First-principles data

Crystal  Space group  System  Theory  Remark  Result
Sc3AuO  I4/mcm  neutral Au-site vacancy (V_Au), relative to the pure elements, supercell of 30 atoms  MACE-MPA-0 (machine-learned potential)  -  formation energy 3.50 eV
Nb2VSi2  P4/mbm  neutral Si-site vacancy (v_Si), relative to the pure elements, supercell of 30 atoms  DFT-HSE06  doubtful: it includes the strain energy of another functional's geometry  formation energy 2.78 eV
Sc5As4Se  Immm  (010) surface, 10.8 Å film  DFT-HSE06  -  theoretical band gap 0.00 eV
RhInBi(110) slab  F-43m  6.8 Å thick layer  DFT-r2SCAN  -  work function 4.34 eV
rock-salt MgSe  Fm-3m  Mn substituting for Mg, 1 in 27  DFT-PBEsol  -  net spin moment of the cell 5 μB; largest spin moment on one atom 4.376 μB
Zn6InGa8  R-3  -  DFT-HSE06  -  theoretical band gap 0.00 eV
AuO  C2/c  (001) surface, 7.7 Å film  DFT (LDA)  -  work function 6.20 eV
SrRu2O6  P-31m  -  MS1  doubtful: a missing or small moment may come from starting with too little spin, or none  formation energy -1.50 eV/atom
HfNi4Al3  R-3m  Ge substituting for Al (8-fold site), 1 in 12  DFT-PBEsol  -  substitution energy 0.96 eV
Pt5ZnAs  P4/mmm  neutral Pt self-interstitial (Pt_i), 28-atom supercell  DFT-PBEsol  -  density of states within about 0.4 eV of the Fermi level 0.520 states/eV per atom
ordered In0.6Al0.3Ga0.1P  C2  -  SevenNet-0 (machine-learned potential)  -  formation energy -0.35 eV/atom
La2RuSi  R3m  neutral Ru-site vacancy (V_Ru), 28-atom supercell  r²SCAN+SOC  doubtful: the average over energy may be far from the value at the Fermi level itself, and can even change the other way  density of states within about 0.4 eV of the Fermi level 0.995 states/eV per atom